Simulation summary

Task: estimate the r2SCAN meta-GGA result for rhombohedral Ga2Co4FeMo (space group R-3m).
Answer: ρ 9.10 g/cc, ΔE vs. competing phases 24 meV atom⁻¹, cohesive energy of the solid 4.52 eV atom⁻¹ and density of states at the Fermi level 0.33 per eV per atom

Q: What does r2SCAN+U give for Tl4Ti3F13 (space group C2)?
A: The ρ is 5.90 g/cc and the ΔE vs. competing phases is 34 meV atom⁻¹.

Task: estimate the r2SCAN meta-GGA result for Rb2CdF4 (space group I4/mmm).
Answer: ρ 4.41 g/cc, ΔE vs. competing phases -2 meV atom⁻¹ and cohesive energy of the solid 3.63 eV atom⁻¹

Q: What does r2SCAN+rVV10 give for monoclinic TiSc2O5 (space group Cc)?
A: The ρ is 3.94 g/cc, the ΔE vs. competing phases is 22 meV atom⁻¹ and the cohesive energy of the solid is 7.14 eV atom⁻¹.

Task: estimate the r2SCAN meta-GGA result for tetragonal CoBa2F6 (space group I4/mmm).
Answer: ρ 5.49 g/cc and cohesive energy of the solid 5.11 eV atom⁻¹

Q: What does r2SCAN meta-GGA give for tetragonal Ti2TlF7 (space group I4/mmm)?
A: The ρ is 5.38 g/cc, the ΔE vs. competing phases is 91 meV atom⁻¹ and the cohesive energy of the solid is 4.99 eV atom⁻¹.

Task: estimate the r2SCAN meta-GGA result for hexagonal ZrFe2F10 (space group P-6m2).
Answer: ρ 3.49 g/cc, ΔE vs. competing phases 51 meV atom⁻¹ and cohesive energy of the solid 4.95 eV atom⁻¹

Task: estimate the DFT (PBE) result for rhombohedral FeCrB2O6 (space group R-3).
Answer: ρ 4.16 g/cc, ΔE vs. competing phases 22 meV atom⁻¹ and cohesive energy of the solid 6.00 eV atom⁻¹

Q: What does PBE+U give for orthorhombic FeKO2 (space group P212121)?
A: The ρ is 3.16 g/cc.

Q: What does r2SCAN+U give for triclinic Cs3NiO6 (space group P-1)?
A: The ρ is 4.02 g/cc and the ΔE vs. competing phases is 21 meV atom⁻¹.

Task: estimate the optB86b-vdW result for tetragonal ReNaO4 (space group I-4).
Answer: ρ 2.28 g/cc and ΔE vs. competing phases 102 meV atom⁻¹
When ReNaO4 (I41/a) is measured, the density is 5.39 g/cm³.

Q: What does r2SCAN+rVV10 give for trigonal MnCoS2 (space group P-3m1)?
A: The ρ is 5.04 g/cc, the ΔE vs. competing phases is 107 meV atom⁻¹, the cohesive energy of the solid is 4.34 eV atom⁻¹ and the density of states at the Fermi level is 0.46 per eV per atom.

Q: What does r2SCAN+rVV10 give for triclinic RuPdF7 (space group P-1)?
A: The ρ is 4.91 g/cc, the ΔE vs. competing phases is 35 meV atom⁻¹ and the cohesive energy of the solid is 3.67 eV atom⁻¹.

Task: estimate the r2SCAN+D4 result for orthorhombic HIO (space group Pnma).
Answer: ρ 3.71 g/cc and ΔE vs. competing phases 103 meV atom⁻¹

Task: estimate the r2SCAN meta-GGA result for double perovskite OsFeCa2O6 (space group P21/c).
Answer: ρ 6.16 g/cc, ΔE vs. competing phases 42 meV atom⁻¹ and cohesive energy of the solid 5.60 eV atom⁻¹

Q: What does DFT (PBE) give for PtIn6Ge2O9 (space group Fm-3m)?
A: The ρ is 7.26 g/cc, the ΔE vs. competing phases is -35 meV atom⁻¹ and the cohesive energy of the solid is 4.44 eV atom⁻¹.